DFT results

DFT (PBE) run on SnTiC2 [R-3m], at 3 GPa finished: D(E) averaged from about 0.2 eV below to about 0.2 eV above E_F = 0.223 states/eV per atom, ⟨v_F⟩ = 5.205 10⁵ m/s
DFT (LDA) run on Ge₂Ga₂Te₅ [No. 164], under biaxial strain of -1% in the (0001) plane (remark: doubtful) finished: D(E) averaged from about 0.2 eV below to about 0.2 eV above E_F = 0.397 states/eV per atom, strain energy E_s = 1.575 meV atom⁻¹
DFT (r2SCAN) run on PdNiSi₂ [No. 31], shear strain of +5.4% between the [001] and [100] directions finished: D(E) averaged from about 0.2 eV below to about 0.2 eV above E_F = 0.300 states/eV per atom
PBE+SOC run on WIr [P4/mmm] finished: D(E) averaged from about 0.2 eV below to about 0.2 eV above E_F = 0.478 states/eV per atom, ⟨v_F⟩ = 7.238 10⁵ m/s
DFT (LDA) run on TiMoN2 [P-3m1] (remark: doubtful) finished: D(E) averaged from about 0.2 eV below to about 0.2 eV above E_F = 0.260 states/eV per atom
DFT (PBEsol) run on TiRu₂Cu [No. 123] finished: D(E) averaged from about 0.2 eV below to about 0.2 eV above E_F = 1.145 states/eV per atom, ⟨v_F⟩ = 3.284 10⁵ m/s
WC run on Cu₂Sb (dicopper antimonide) [No. 129], (001)-plane biaxial strain: +1.5%, cell clamped out of plane finished: D(E) averaged from about 0.2 eV below to about 0.2 eV above E_F = 0.330 states/eV per atom
DFT (PBEsol) run on Ta₂NbN₃ [No. 174] (remark: doubtful) finished: D(E) averaged from about 0.2 eV below to about 0.2 eV above E_F = 0.106 states/eV per atom
DFT (r2SCAN) run on face-centered cubic gold, at p = 2 GPa finished: D(E) averaged from about 0.2 eV below to about 0.2 eV above E_F = 0.267 states/eV per atom, ⟨v_F⟩ = 14.22 10⁵ m/s
DFT (LDA) run on AlNbAs₂Cl₂ [No. 10], keeping the AlNbAs₂Br₂ lattice finished: D(E) averaged from about 0.2 eV below to about 0.2 eV above E_F = 0.500 states/eV per atom
DFT (PBEsol) run on Si₄GeC₃ [No. 215], under biaxial strain of +1% in the (001) plane (remark: doubtful) finished: D(E) averaged from about 0.2 eV below to about 0.2 eV above E_F = 0.119 states/eV per atom
TPSS run on Zr₂Al [No. 140], under biaxial strain of +1.6% in the (001) plane finished: D(E) averaged from about 0.2 eV below to about 0.2 eV above E_F = 1.062 states/eV per atom
DFT (LDA) run on SnGe₆C [No. 156], uniaxial strain ∥ [0001]: +3% finished: D(E) averaged from about 0.2 eV below to about 0.2 eV above E_F = 0.060 states/eV per atom, strain energy E_s = 10.06 meV atom⁻¹, uniaxial stress (tension positive) = 5.153 GPa
GFN1-xTB (tight binding) run on Mo₃ReS₈, two-dimensional structure, +1% equibiaxial in-plane strain finished: D(E) averaged from about 0.2 eV below to about 0.2 eV above E_F = 0.288 states/eV per atom, strain energy E_s = 1.942 meV atom⁻¹, mean in-plane 2D stress (positive = tensile) = 1.009 N/m
DFT (LDA) run on wilkmanite (Ni3Se4) [C2/m], +4.5% biaxial strain in the (010) plane finished: D(E) averaged from about 0.2 eV below to about 0.2 eV above E_F = 0.656 states/eV per atom
DFT (PBE) run on TiWAl₄ [No. 22] finished: D(E) averaged from about 0.2 eV below to about 0.2 eV above E_F = 0.874 states/eV per atom, near-E_F spin polarization = 3.83 %, maximum site-projected spin moment = 0.415 μ_B